Calculated properties

* K₂Li₂HfS₄ (potassium lithium hafnium sulfide) (C2/m), on the lattice of K2Li2HfSe4: HISS calculated band gap E_g 3.1 eV
* IrI3 (C2/m): r2SCAN+rVV10 volume 33 Å³ per atom